Q: What does r2SCAN+rVV10 give for tetrakis(dimethylamido)hafnium adsorbed on a full inhibitor layer of (dimethylamino)trimethylsilane (bound by SiMe3(NMe2) + H* → SiC3H9* + C2H7N; 3.1 per nm²), less one molecule per cell, on OH-terminated monoclinic HfO2(-111) (2.3 terminal and 2.3 bridging OH nm⁻²) (1.31 nm² cell) (remark: not checked against measurements; the reference layer relaxed to a lower form)?
A: The non-dissociative adsorption energy (negative if bound) is -0.73 eV.

Task: estimate the rev-vdW-DF2//r2SCAN+rVV10 result for bis(cyclopentadienyl)nickel adsorbed on a full inhibitor layer of aniline (bound by aniline → C6H6N* + ½ H2; 4.5 per nm²) on bare (100) face of TiN (1.78 nm² cell) (remark: not checked against measurements; its electronic state is in doubt).
Answer: non-dissociative adsorption energy (negative if bound) -0.43 eV